First-principles data

formula, space group, functional, remark, formation energy from the elements [eV per atom]
tetragonal BeCd₄Se₄S, I4̄, PET-OMAD-S+D3(BJ) (machine-learned potential), -, -0.6
monoclinic Mo₃VS₂Se₆, Pm, DFT-LDA, doubtful: it includes the strain energy of another functional's geometry, -0.8